Calculated properties

According to AMSET without the carriers' screening of phonons (r2SCAN's bands fitted to HSE06's, with spin-orbit coupling), tetragonal In1 Rh1 S3 (I41/amd) (temperature: 600, bands: hse06, carriers: electrons, doping: 19) has a Seebeck coefficient with 10¹⁹ electrons per cm³ at 600 K by AMSET of -300 μV/K, a peak power factor with electrons at 600 K by AMSET of 7.2 μW/(cm K²), a peak power factor with electrons at 600 K by AMSET along the best axis of 8.3 μW/(cm K²), a ratio of the best axis's peak power factor with electrons at 600 K by AMSET to the worst axis's at that doping of 1.7 and a peak figure of merit with electrons at 600 K for an assumed lattice of 0.35.

According to AMSET without the carriers' screening of phonons (r2SCAN's bands fitted to HSE06's, with spin-orbit coupling), monoclinic diindium triselenide (In2Se3) (Cc) (temperature: 600, bands: hse06, carriers: electrons, doping: 19) has a Seebeck coefficient with 10¹⁹ electrons per cm³ at 600 K by AMSET of -422 μV/K, a peak power factor with electrons at 600 K by AMSET of 13.5 μW/(cm K²), a peak power factor with electrons at 600 K by AMSET along the best axis of 19.3 μW/(cm K²), a ratio of the best axis's peak power factor with electrons at 600 K by AMSET to the worst axis's at that doping of 4.4 and a peak figure of merit with electrons at 600 K for an assumed lattice of 0.52.

At the AMSET without the carriers' screening of phonons (r2SCAN's bands fitted to HSE06's, with spin-orbit coupling) level, monoclinic As2 Au1 Cu1 Te2 (P21/c) shows a Seebeck coefficient with 10¹⁹ electrons per cm³ at 600 K by AMSET of -301 μV/K and a rate at which polar phonons scatter electrons in the pure crystal at 600 K of 7.1 per ps.

At the AMSET without the carriers' screening of phonons (r2SCAN's bands fitted to HSE06's, with spin-orbit coupling) level, orthorhombic Cd1 Te2 (Pbca) (temperature: 600, bands: hse06, carriers: electrons, doping: 19) shows a Seebeck coefficient with 10¹⁹ electrons per cm³ at 600 K by AMSET of -416 μV/K, a peak power factor with electrons at 600 K by AMSET of 14.4 μW/(cm K²), a peak power factor with electrons at 600 K by AMSET along the best axis of 20.0 μW/(cm K²), a ratio of the best axis's peak power factor with electrons at 600 K by AMSET to the worst axis's at that doping of 1.8 and a peak figure of merit with electrons at 600 K for an assumed lattice of 0.62.